Calculated properties

Task: estimate the LAK on r²SCAN geometries result for a Ga atom (bonded to 4 O at 1.83 to 1.91 Å) in non-crystalline In-Ga oxide of metal composition In:Ga = 1:2 (pristine, quenched model 7) (remark: such values missed their lab check; a learned potential made the glass).
Answer: C_Q(⁷¹Ga) 16.7 MHz

Q: What does DD-RSH-CAM give for Co_i in zircon (ZrSiO4) (remark: a lower state may be missing; less sure for a partly filled d or f shell; this method missed its lab check)?
A: The (+3/+2) charge transition level above the VBM is 1.44 eV, the (+3/+2) charge transition level below the CBM is 6.56 eV, the (+2/+1) charge transition level above the VBM is 5.23 eV, the (+2/+1) charge transition level below the CBM is 2.77 eV, the (+1/-2) charge transition level above the VBM is 7.23 eV and the (+1/-2) charge transition level below the CBM is 0.76 eV.

Task: estimate the TASK result for near-interface Ga vacancy in a pseudomorphic Al0.5Ga0.5N/GaN(0001) heterostructure (GaN side of interface 1, the Ga-face (0001) of GaN facing Al0.5Ga0.5N, 3.6 Å in, 4 N neighbours) (remark: one site in one model; one charge is only metastable; the defect moves or rebonds away from this site; a broken-symmetry spin state; the same calculation in HSE06 missed its lab check).
Answer: thermodynamic charge-state transition energy (+2/+1) from the valence band top of GaN -0.31 eV

Task: estimate the harmonic transition-state theory on optB88-vdW//rev-vdW-DF2 result for the reaction SiHCl2* → SiHCl* + Cl* on Rh(100) (remark: the same calculation in rev-vdW-DF2 missed its lab check on barriers; further bonds break past the saddle).
Answer: 200 °C forward rate constant, log10(k/s⁻¹) 12.2, 300 °C forward rate constant, log10(k/s⁻¹) 12.2, 400 °C forward rate constant, log10(k/s⁻¹) 12.2 and 300 °C reverse rate constant per site at unit coverages, log10(k/s⁻¹) 5.3

Task: estimate the r²SCAN+rVV10 result for an O atom (bonded to C and Hf) of intact adsorbed Hf(OiPr)4 on bare (110)-oriented molybdenum surface (adsorbed at a surface density of 0.65 × 10¹⁴ per cm²).
Answer: r(O-C) 1.41 Å, r(O-Hf) 1.93 Å and Δz above the uppermost heavy atom of the adsorbate-free surface 4.1 Å

Q: What does PBEsol on r²SCAN+rVV10 geometries give for a periodic (001) heterostructure of alternating B1-phase MgO and ZnO layers (2/1 cation monolayers per period, no external stress, I4/mmm phase, a ≤ b in pseudocubic notation) (remark: not checked against measurements)?
A: The ⟨Z*_aa⟩ of Mg is 1.98 e, the mean Born charge of magnesium in the b direction is 1.98 e, the mean Z*_cc(Mg) is 2.07 e, the ⟨Z*_aa⟩ of Zn is 2.36 e, the mean Born charge of zinc in the b direction is 2.36 e and the mean Z*_cc(Zn) is 2.17 e.

Q: What does rev-vdW-DF2//r²SCAN+rVV10 give for the reaction Cr* + 3 F* + 2 Sn(acac)2(g) → Cr vacancy + CrF(acac)2(g) + 2 SnF(acac)(g) at a top Cr atom (originally bonded to 5 F) on CrF3(01-12) at its fivefold site (1.27 nm² cell) (remark: r2SCAN+rVV10 missed its lab check on which materials etch; includes a rearrangement of the surface; its electronic state is in doubt)?
A: The net reaction energy per atom removed is 3.15 eV.

Q: What does r2SCAN meta-GGA give for B bound to the Si vacancy in cubic CoSi2 in Fm-3m (B coordinated by 4 Co and 3 Si, vacancy formation energy included, B referenced to α-rhombohedral boron and removed Si to elemental Si) (remark: not checked against measurements)?
A: The solution energy without ZPE correction is 1.81 eV.

Task: estimate the PBE0-D3(BJ)//ωB97X-D3(BJ) result for the gas-phase channel e⁻ + NbCl5·C4H8O → NbCl5 + C4H8O•⁺ + 2 e⁻ (thf: tetrahydrofuran) (remark: not checked against measurements).
Answer: thermochemical reaction threshold ΔE(0 K) 9.97 eV

Task: estimate the r2SCAN meta-GGA result for a Ga atom (neighbours O at 1.87, 1.90, 1.93, 1.97 and 1.98 Å; nearest metal In at 2.98 Å; 2.38 Å from the defect) at interstitial H (charge +1; as a hydroxyl; nearest metals Ga at 2.4 Å, In at 2.6 Å, Ga at 2.7 Å, Ga at 3.1 Å and Ga at 3.2 Å) in non-crystalline In–Ga–Zn oxide with [In]:[Ga]:[Zn] = 3:2:1 (remark: such values missed their lab check; a learned potential made the glass; includes a lasting rearrangement of the glass; the sign means little, as η is near 1).
Answer: C_Q(⁷¹Ga) 13.5 MHz and asymmetry parameter of the nuclear quadrupole interaction 0.94

Task: estimate the r²SCAN+rVV10 result for an N atom (in C12H29N3Ta; bonded to 2 C and Ta, and to Ga of the surface) of the adsorbed product of the step O-H* + Ta(NtBu)(NEt2)3 → O-Ta(NtBu)(NEt2)2* + HNEt2 on a-InGaZnO4 with OH coverage of 6.9 nm⁻² (adsorbed at a surface density of 0.86 × 10¹⁴ per cm²) (remark: one small patch, and a learned potential made the glass; the surface is metastable, as it has a lower form; the product may have lower forms).
Answer: shortest N–C bond length 1.49 Å, distance from N to its farthest bonded C neighbor 1.50 Å, r(N-Ta) 2.28 Å, adsorbate–surface N–Ga bond length 1.98 Å and Δz above the uppermost heavy atom of the adsorbate-free surface 0.9 Å

Q: What does r²SCAN molecular dynamics give for the recoil ejection of H2O from the surface of a-Al2O3 with OH (reconstructed) + 5.4 HF nm⁻² (H2O given 1.136 eV along the outward surface normal as one unit, without covalent bonds to the substrate, O 0.96 Å beneath the top atom, 1.11 nm² cell, T = 0 K, one MD run) (remark: may be off, as the trajectory didn't conserve energy well; a learned potential made the glass)?
A: The outward normal displacement Δz of H2O at 155.8 fs is 3.52 Å.

Q: What does PBEsol at r²SCAN's lattice give for In on Zn's site next to Li on Zn's site in zinc-blende ZnSe in F-43m (charge 0, Cs symmetry, local vibrational mode: the 2nd highest of 3)?
A: The ω_harm (64-site cell, 1 k-point) is 395 1/cm.

Task: estimate the DFT-LDA result for rock salt Al0.67Sc0.33N with Ca on 4.17% of the cation sites and Hf on 4.17% of the cation sites (stress-free, one quasi-random Al28Sc16Hf2Ca2N48 cell) (remark: not checked against measurements).
Answer: lattice constant a 4.234 Å

Q: What does r²SCAN+rVV10 give for initially bare NiSi(010), in the setting Pnma, whose b is the shortest axis, after adsorbing 0.9 S per nm² (1.13 nm² cell) (remark: a rebuilt layer, which a real surface needn't reach; from a provisional projection; the starting surface has a lower form)?
A: The mean ICOHP in the starting surface of the silicon–nickel back bonds that remain intact, surface Si subsequently bonded to 1 added S is -1.83 eV and the ⟨ICOHP⟩ of intact Si–Ni backbonds, after modification, surface Si with 1 added S is -2.09 eV.

Task: estimate the r²SCAN molecular dynamics result for one impact of a neutral 50 eV Ar atom on amorphous SiO2 with 2.1 OSiMe3 and 2.1 OH per nm² (incident along the normal, aimed at a point 0.1 Å from the highest Si atom, on a line that passes 1.55 Å from H 1.8 Å above the top and 1.67 Å from H 1.9 Å above the top, slab at 0 K, depths below the host's highest atom, negative above it) (remark: the total energy wasn't well conserved; one trajectory, not a mean; a learned potential made the glass).
Answer: kinetic energy of the substrate at t = 24.6 fs 20.22 eV, kinetic energy of the substrate at t = 51.1 fs 30.80 eV, kinetic energy of the substrate at t = 74.4 fs 22.98 eV, kinetic energy of the substrate at t = 114.7 fs 17.61 eV and kinetic energy of the substrate at t = 317.2 fs 15.67 eV

Q: What does LAK on r²SCAN geometries give for 4H-SiC (P63mc) at a substitutional Pb doping level of 7.6×10²⁰/cm³ (1.56% of Si lattice sites) (dopants: neutral and periodic, site: hexagonal, neighbors: 4 C, lattice: undoped r2SCAN, site symmetry: 3m, SOC: off) (remark: the same calculation in HSE06 missed its lab check; another form is close in energy, and other methods may prefer it)?
A: The calculated dopant-induced band-gap change ΔE_g between host-derived band edges is -0.029 eV.

Task: estimate the ωB97X-D3(BJ) result for gaseous Mo(CH3O)Cp2Cl.
Answer: net dipole moment 6.19 D

Task: estimate the ωB97X-D3(BJ) result for gaseous TiCl4(py)⁻ (doublet, anion of: tetrachloro(pyridine)titanium).
Answer: centre-to-ligand Ti–Cl distance 2.320 Å, internuclear separation R(Ti–N) 2.357 Å, Cl-Ti-Cl bond angle (min.) 95 deg, largest Cl–Ti–Cl bond angle 123 deg, minimum bond angle θ(Cl–Ti–N) 80 deg and largest chlorine–titanium–nitrogen bond angle 175 deg

Q: What does r²SCAN+rVV10 on rev-vdW-DF2 geometries give for an ordered monolayer of the phosphonic acid C6H6F9O3P (R-PO(OH)2 → RPO3H* + H*, R = 1H,1H,2H,2H-perfluorohexyl, H* on a surface anion) on clean rutile TiO2(110) slab (grafting density 2.09 molecules/nm², 2 per simulation cell) (remark: this kind of calculation missed its lab check; sensitive to the slab's thickness; such changes were mostly too negative)?
A: The ΔΦ (vacuum level shift, no band bending) is 0.01 eV.

Task: estimate the HSE06 on r²SCAN geometries result for an O atom (bonded to 2 Ga and 1 Zn; to 3 Ga without the defect; 2.73 Å from the defect) at an O vacancy (charge +2; the missing O was bonded to 3 Ga; nearest metals Ga at 2.1 Å, Ga at 2.6 Å, Ga at 2.7 Å, Ga at 2.9 Å and Ga at 3.8 Å) in amorphous Ga-Zn oxide (Ga:Zn = 5:1) (remark: such values missed their lab check; a learned potential made the glass; includes a lasting rearrangement of the glass).
Answer: electric quadrupole coupling constant C_Q of the O-17 nucleus -6.10 MHz

Q: What does ωB97M-V/C-PCM//B3LYP-D4 give for aqueous H2SO5 oxidation of Si–H in Si(OSiH3)2(SiH3)-H, a native-oxide-on-silicon cluster model (3 extra waters included explicitly, relative to the preassociated etchant at 1 M, multistep oxidation path) (remark: this method missed its lab check; the change with temperature is unreliable)?
A: The log₁₀(k_TST/s⁻¹) per bond (80 °C, [preassociated etchant] = 1 M) is -8.0 and the log₁₀(k_TST/s⁻¹) per bond (130 °C, [preassociated etchant] = 1 M) is -6.8.

Task: estimate the ωB97M-V/SMD//B3LYP-D4 with 12 explicit outer waters and a learned potential's vibrations result for the aqueous conversion of [Pb(SO4)(OH)(H2O)3]⁻ (square pyramidal, singlet, ligand bound by 1 sulfuryl O) to [Pb(SO4)(OH)(H2O)]⁻ (trigonal pyramidal, singlet, ligand bound by 1 sulfuryl O) (balanced by liquid water; ligand, in any protonation state: sulfate) (remark: not checked against measurements; unsure by about 10 kJ/mol).
Answer: standard Gibbs free energy change at 25 °C 8.0 kJ/mol

Task: estimate the B2GP-PLYP-D3(BJ)//ωB97X-D3(BJ) result for the gas-phase dissociative electron attachment e⁻ + Ge(OH)(iPr-amd) → Ge(OH) + iPr-amd⁻ (iPr-amd: N,N'-diisopropylacetamidinato) (remark: not checked against measurements).
Answer: thermochemical reaction threshold ΔE(0 K) 1.94 eV

Task: estimate the PBEsol on HSE06 geometries result for Mn_Ga-Li_Ga in GaN (charge -2, spin 2, about Cs symmetry, nucleus: Ga with 4 N at 1.91 to 1.95 Å, 3.22 Å from the atom with the most spin).
Answer: ⁶⁹Ga quadrupole coupling constant -7.40 MHz and N↑ − N↓ in the atom's Voronoi cell 0.012 electrons

Q: What does r2SCAN meta-GGA give for the N_O defect near the interface of SiO2 with the polar faces of Al0.25Ga0.75N (1.2 Å into amorphous SiO2 from interface 2 (N face, (000-1), of Al0.25Ga0.75N), site bonded to 2 Si) (remark: one site in one model; includes a wider rearrangement of the stack; not converged with the cell's size; the same calculation in HSE06 missed its lab check)?
A: The thermodynamic charge-state transition energy (+2/+1) from the valence band top of Al0.25Ga0.75N is 0.10 eV and the thermodynamic charge-state transition energy (+1/-1) from the valence band top of Al0.25Ga0.75N is 1.71 eV.

Task: estimate the DD-PBE0 on HSE06 geometries result for W_Hf-F_O in ordered Hf0.5Zr0.5O2 in Pc (polar orthorhombic phase, Hf and Zr in alternate (001) planes, charge 0, spin 3/2, on the O site with 2 Hf and 1 Zr at a mean 2.11 Å, about C1 symmetry, nucleus: F with 1 W at 2.20 Å, 1 Zr at 2.28 Å, 1 Hf at 2.32 Å and 1 O at 2.52 Å, part of the defect, 2.2 Å from the atom with the most spin).
Answer: isotropic ¹⁹F hyperfine coupling constant 13.1 MHz, ¹⁹F dipolar hyperfine coupling T (A∥ = A_iso + 2T) 8.67 MHz and N↑ − N↓ in the atom's Voronoi cell 0.075 electrons

Q: What does ωB97M-V/SMD//B3LYP-D4 give for the F⁻-mediated oxidation of the Si-H linkage of cluster SiH(GeH3)2-H (SiGe model) by H2O2 in H2O (3 extra waters included explicitly, relative to the preassociated etchant at 1 M, multistep oxidation path) (remark: this method missed its lab check)?
A: The G_rel of the reactant complex (RC) at 25 °C, with the infinitely separated reactants set to zero is 21.5 kJ/mol, the free energy of TS1 with respect to the isolated reactants at 25 °C (Si–O formation with 2 H transfers) is 80.4 kJ/mol, the free energy of the adduct intermediate relative to the isolated reactants at 25 °C is 72.0 kJ/mol, the free energy of the second transition state (H–O bond forming, Si–H and O–O bonds breaking, hydrogen transfer) with respect to the isolated reactants at 25 °C is 132.0 kJ/mol and the relative Gibbs energy of the post-reaction complex (25 °C, separated reactants as zero) is -389.8 kJ/mol.

Task: estimate the GGA-PBEsol result for diffusion of the interstitial N along the coincidence interface of C54 TiSi2(001) with bcc Ta(110) (matched at 6:15 surface cells, rotated by 10.7°, Ta strained by 1.6% and 0.2%, with a the shortest axis and c the longest) (remark: the same calculation in r2SCAN missed its lab check; an idealized interface; the defect probably lies lower away from the interface).
Answer: activation energy for migration along [110] 1.88 eV, in-plane hopping barrier perpendicular to [110] 1.88 eV, lowest activation energy for migration along the boundary minus that in the bulk 1.07 eV and migration barrier in the easiest direction minus the bulk's, plus the segregation energy -2.22 eV

Task: estimate the r2SCAN meta-GGA result for Cd_Al in monoclinic Al3YN4 in Cm (atomically ordered alloy, substitution at the 2a Wyckoff site, 4 neighbouring N atoms, average site–N distance 1.96 Å).
Answer: unpaired-spin count for q = 0 1 and unpaired-spin count for q = -1 0.0

Q: What does r²SCAN+rVV10 give for a surface Ir atom (bonded to H and 9 Ir; level with the adsorbate-free surface's top heavy atom; one of 2 alike) beside reacted SiH2(NHtBu)2 (split into C8H20N2Si (on Ir) and 2 × H (on Ir)) on bare (111)-oriented iridium surface (adsorbed at a surface density of 0.63 × 10¹⁴ per cm²) (remark: other products may be lower)?
A: The r(Ir-H) is 1.88 Å, the smallest bonded Ir–Ir distance is 2.67 Å and the longest Ir–Ir bond is 2.76 Å.

Q: What does B2GP-PLYP-D3(BJ)//ωB97X-D3(BJ) give for gaseous GeCl2(NMe2) (name: dichloro(dimethylamido)germanium) (remark: not checked against measurements; the ion is at best metastable)?
A: The ionization energy (adiabatic) is 7.30 eV.